orthorhombic Sn₂IF₃ in Cmcm by HSE06 -> theoretical least direct gap 3.32 eV
hexagonal EuIn₂As₂ in P6₃/mmc by r2SCAN+rVV10 -> density 6.46 g/cm³, energy above competing phases -48 meV/atom, cohesive energy 3.56 eV/atom, states at Fermi level 0.02 per eV per atom [experiment: density 6.438 g/cm³ (hexagonal, single crystal, 90 K, calculated from X-ray cell)]
MnZn2As2 in Pmmn by HSE06 -> theoretical least direct gap 1.17 eV
V2O3F4 in C2/c by r2SCAN+U -> volume 12.6 Å³ per atom
tetragonal BaCaFe₂O₅ in P4/mmm by r²SCAN -> volume 12.6 Å³ per atom
trigonal LiCo₂InS₄ in P-3m1 by r2SCAN+rVV10 -> largest atomic moment 2.25 μB, magnetisation 0.00 T, lead of parallel spins over the best other order -126 meV per magnetic atom
cubic Cu₃Mg₄ThO₁₂ in Im-3 by r²SCAN (remark: the magnetic order is undecided) -> net moment 0.15 μB per atom
CaLuPd6Ge in R3m by a learned potential, on a structure that the potential relaxed and DFT didn't -> volume by a learned potential, on a structure that it relaxed and DFT didn't 17.33 Å³ per atom, formation energy by a learned potential, on a structure that it relaxed and DFT didn't -0.780 eV per atom, energy above rivals by a learned potential, on a structure that it relaxed and DFT didn't 47 meV per atom
orthorhombic InIr₂PS₃ in Ima2 by r²SCAN -> net moment 0.00 μB per atom
trigonal Ag₅In₂O₆ in P-31m by r²SCAN -> energy of formation -0.80 eV per atom
orthorhombic Li₂MnF₄ in Pmn2₁ by PBE -> density 2.43 g/cm³, energy above competing phases 62 meV/atom, cohesive energy 4.30 eV/atom
monoclinic ZnCo₂MnO₄ in Pm, double counting: following, kelvin: 600 by PBEsol+DMFT at 600 K, paramagnetic -> paramagnet's gap by DMFT 2.3 eV, paramagnet's largest lasting local moment along one axis by DMFT 4.8 μB, largest instantaneous local moment along one axis by DMFT 4.82 μB